r2SCAN + spin-orbit coupling gives GaSnBrCl4 [No. 12] a r²SCAN energy gap with spin-orbit interaction of 3.32 eV.
r2SCAN + spin-orbit coupling gives HgN2F2 [C2/m] a r²SCAN energy gap with spin-orbit interaction of 2.29 eV.
r2SCAN + spin-orbit coupling gives LiTiCoSi [F-43m] a r²SCAN energy gap with spin-orbit interaction of 1.49 eV.
r2SCAN + spin-orbit coupling predicts that C5H6O3 [No. 14] has a r²SCAN energy gap with spin-orbit interaction of 4.23 eV.
r2SCAN + spin-orbit coupling predicts that C11H15N5OS2 [No. 2] has a r²SCAN energy gap with spin-orbit interaction of 3.65 eV.
r2SCAN + spin-orbit coupling predicts that Fr2MgFe(CN)6 [Fm-3m] has a r²SCAN energy gap with spin-orbit interaction of 4.59 eV.
r2SCAN + spin-orbit coupling gives C12H8O3 [No. 2] a r²SCAN energy gap with spin-orbit interaction of 2.84 eV.
r2SCAN + spin-orbit coupling gives CsNH2SO3 [Pnma] a r²SCAN energy gap with spin-orbit interaction of 5.97 eV.
r2SCAN + spin-orbit coupling gives C8H10Ag2N6O4S [C2/c] a r²SCAN energy gap with spin-orbit interaction of 2.36 eV.
r2SCAN + spin-orbit coupling predicts that K2Ga2Se3 [No. 12] has a r²SCAN energy gap with spin-orbit interaction of 1.71 eV.
r2SCAN + spin-orbit coupling predicts that Pb3TeO6 [R-3] has a r²SCAN energy gap with spin-orbit interaction of 2.33 eV.
r2SCAN + spin-orbit coupling gives K2SnF4 [No. 43] a r²SCAN energy gap with spin-orbit interaction of 3.74 eV.
r2SCAN + spin-orbit coupling gives Li6CrF12 [R-3] a r²SCAN energy gap with spin-orbit interaction of 0.68 eV.
r2SCAN + spin-orbit coupling predicts that KLiAgPS4 [No. 82] has a r²SCAN energy gap with spin-orbit interaction of 2.22 eV.
r2SCAN + spin-orbit coupling gives Ag3BS3 [No. 15] a r²SCAN energy gap with spin-orbit interaction of 1.45 eV.
r2SCAN + spin-orbit coupling gives Rb2YBiSe4 [P2/m] a r²SCAN energy gap with spin-orbit interaction of 1.67 eV.